amorphous InGaZnO4 with a low mass density of 5.53 g cm⁻³, Ga atom (bonded to 4 O; 2.90 Å from the defect) at an O vacancy (charge 0; the missing O was bonded to 2 Ga and 2 Zn; nearest metals Ga at 1.2 Å, Zn at 1.8 Å, Zn at 1.9 Å, Ga at 2.6 Å and Ga at 2.9 Å) / r2SCAN (remark: such values missed their lab check; a learned potential made the glass) / ⁷¹Ga QCC (C_Q) -20.6 MHz / electric field gradient asymmetry parameter 0.45
the aqueous cleavage of the Si-Si bond of Si(OSiH3)(SiH3)(OH)-SiH3 (a cluster model of silicon with oxygen) by HF2⁻, 3 further explicit waters, etchant at 1 mol/L, associative path / ωB97M-V/SMD//B3LYP-D4 (remark: this method missed its lab check) / electronic energy of the entrance-channel complex relative to the separated-reactant asymptote -45.5 kJ/mol / electronic energy of the first saddle point (Si–F bond making with 2 H transfers) relative to the separated-reactant asymptote -31.5 kJ/mol / electronic energy ΔE of the first intermediate (an adduct) with the separated reactants as zero -36.9 kJ/mol / Eel(TS2, Si–Si breaking) − Eel(separated reactants) -18.4 kJ/mol / electronic energy of the second intermediate (bond cleaved, new group on the central atom) relative to the separated reactants -21.0 kJ/mol / electronic energy of TS3 (H transfer) relative to the separated reactants -18.1 kJ/mol
the gas-phase dissociative electron attachment e⁻ + RhCp2 → RhCp⁻ + Cp / ωB97M-V//ωB97X-D3(BJ) (remark: not checked against measurements) / thermodynamic threshold energy at 0 K 3.17 eV
(2×1) reconstruction of clean Si(001), band of the rock of SiH3 bonded to Si (2 modes per cell) at the reacting site after the step SiH4(g) → SiH3* + H* (at the two atoms of one dimer (bare Si and bare Si)), 2.4 nm² cell / rev-vdW-DF2 (remark: not checked against measurements; the product may have lower forms) / IR intensity per cell with the field normal to the surface 1.1 km/mol
densified amorphous SiO2 network, one N2 molecule, at one cell's lowest site, centred 2.56 Å from the nearest atom of the undisturbed glass, closest contact N to O 2.74 Å / r2SCAN on r2SCAN+rVV10 geometries (remark: not checked against measurements; the glass is a bond-switching model) / ΔE_sol (free gas → dissolved state, negative if exothermic) 0.27 eV
Al0.75Sc0.25N (wurtzite), Ca content 2.08% and Hf content 2.08% of cation sites, stress-free, one quasi-random Al34Sc12HfCaN48 cell, single domain / r2SCAN+rVV10 (remark: not checked against measurements) / e33 piezoelectric coefficient 2.23 C/m² / e31 piezoelectric coefficient -0.70 C/m² / e15 piezoelectric coefficient -0.30 C/m² / e31,f piezoelectric coefficient of a substrate-clamped film -1.89 C/m²
amorphous In-Zn oxide (In:Zn = 5:1), In atom (bonded to 5 O at 2.08 to 2.28 Å) (the higher in coupling of 2 such), defect-free, quenched sample 1 / HSE06 on r2SCAN geometries (remark: such values missed their lab check, which had only other elements; a learned potential made the glass) / indium-115 quadrupolar coupling C_Q 236 MHz
GaP (gallium phosphide), Mo_Ga center, charge +1, 2 unpaired electrons, no free-carrier scattering, 1e20 defects/cm³ / r2SCAN + T-matrix and Boltzmann transport (remark: this method missed its lab check on dopants that give free carriers; the defect's scattering is probably a little low; leaves out scattering by the defect's spin or reorientation) / relative lowering of the 300 K lattice thermal conductivity 38 % / increase in thermal resistivity at 300 K 5.8 m K/kW
one added water molecule (whole or as two hydroxyls) in amorphous In-Ga oxide (In:Ga = 3:1), at a site beside a void where it rests at charge 0 as two hydroxyls, with O bonded to Ga at 1.85 Å, In at 2.14 Å, and O bonded to In at 2.13 Å, In at 2.63 Å / HSE06 (relaxed in HSE06) (remark: a learned potential made the glass; not checked against measurements, and a related check on crystals missed; one site in one model) / total energy of the two-hydroxyl configuration minus that of the molecular configuration -0.09 eV
GaAs (gallium arsenide), (V_As + H_i) complex, charge +1, spin 1/2, about Cs symmetry, nucleus: As with 4 Ga at 2.45 Å, 6.22 Å from the atom with the most spin / DD-PBE0 on HSE06 geometries (remark: this charge is never the stable one) / ∫(ρ↑ − ρ↓) dV over the atom's Voronoi cell 0.017 electrons
Mo(N(CH3)2)4 adsorbed on Mo(110) precovered with 4.6 H per nm², 1.75 nm² cell / rev-vdW-DF2 / shortest adsorbate-surface Mo-Mo bond length 2.69 Å / shortest N–Mo bond length between adsorbate and surface 2.18 Å / r_max(Mo–N), adsorbate-internal bonds 2.17 Å / r_max(C–N), adsorbate-internal bonds 1.48 Å
a-In–Ga–Zn–O with cation ratio In:Ga:Zn = 1:1:2, Zn atom (bonded to 4 O; 3.13 Å from the defect) at interstitial H (charge +1; as a hydroxyl; nearest metals Zn at 2.2 Å, Zn at 2.4 Å, Zn at 2.5 Å, Ga at 2.5 Å and In at 2.7 Å) / HSE06 on r2SCAN geometries (remark: such values missed their lab check; a learned potential made the glass) / electric quadrupole interaction constant C_Q(⁶⁷Zn) 19.7 MHz
m-hafnium oxide, (V_O + V_O) complex, in its lowest form at each charge / HSE06 (remark: its two charges lie on unlike sites or axes; not checked against measurements) / (0/+1) level relative to the valence band maximum 4.13 eV / ∂(ε(+1/0) − E_VBM)/∂P 4 meV/GPa / pressure dependence of the (+1/0) level depth below EC, d(EC − ET)/dP -4 meV/GPa
ordered Hf0.5Zr0.5O2 [Pc], (Sc_Hf + H_i) complex, polar orthorhombic phase, Hf and Zr in alternate (001) planes, charge +1, C1 symmetry, local vibrational mode: the highest of 3, mainly a stretch of O-H / PBEsol at r2SCAN's lattice / harmonic frequency ω 3277 cm^-1
clean TiN(100), HfI4 adsorbed, 1.16 nm² cell, gas at 10 Pa / transition-state theory on rev-vdW-DF2//r2SCAN+rVV10 (remark: not checked against measurements) / log10 of the fractional coverage of physisorbed or chemisorbed intact molecules in equilibrium with the gas at 250 °C, not counting reactions 0.0
GeOI + I⁺ + 2e⁻ channel in the electron ionization of gas-phase GeOI2 / ωB97M-V//ωB97X-D3(BJ) (remark: not checked against measurements) / thermodynamic threshold energy at 0 K 12.24 eV